First-principles data

Crystal & Case & Theory & Remark & Zr 3d5/2 core ionization energy (relative to the vacuum level of the surface with no adsorbate, calibrated using one experimental peak) [eV] \\
\hline
hydroxylated monoclinic ZrO2(-111), with 4.5 bridging OH per nm² & surface Zr atom (bonded to 6 O, and to F of the adsorbate; 1.6 Å below the adsorbate-free surface's top heavy atom) beside intact adsorbed CHF3, coverage 0.75 per nm² & r2SCAN ΔSCF on r2SCAN+rVV10 geometries & its lab check passed, but had no case like this; its calibration, in a metal, may not carry over; less sure for a transition metal in a compound & 185.92 \\